Simulation summary

According to r2SCAN+D3(BJ), C10H10Cl4N2Pt in C2/m (at 1.5 GPa) (remark: doubtful) has a directionally averaged hole effective mass (harmonic mean) of 4.868 m_0.
At the DFT (r2SCAN) level, Ag2F14Ti2Zn in C2/m (remark: doubtful: the gap is so narrow that the bands may be inverted) shows a directionally averaged hole effective mass (harmonic mean) of 1.801 m_0.
At the r2SCAN+D3(BJ) level, C2HgN2Se2 in P2_1/c (-3% uniaxial strain along [010], other dimensions held) shows a directionally averaged hole effective mass (harmonic mean) of 1.112 m_0, a strain-induced change in total energy of 1.241 meV/atom and a σ_uniaxial (tensile > 0) of -0.656 GPa.
At the DFT-PBEsol level, Ba2La2O5 in P2_1/c (+0.75% biaxial strain in the (001) plane) (remark: doubtful) shows a directionally averaged hole effective mass (harmonic mean) of 3.034 m_0.
According to BEEF-vdW, Mg2MnSe3 in Imm2 (remark: doubtful) has a directionally averaged hole effective mass (harmonic mean) of 0.502 m_0.
According to DFT (LDA), Al3BGaN5 in R3m has a directionally averaged hole effective mass (harmonic mean) of 0.677 m_0.
At the rVV10 level, C6H4N2Se in P2_1/c (at 1.5 GPa) (remark: doubtful: two programs disagree under rVV10) shows a directionally averaged hole effective mass (harmonic mean) of 2.840 m_0.
At the rSCAN level, GaAl5P4N2 in Cm shows a directionally averaged hole effective mass (harmonic mean) of 0.631 m_0.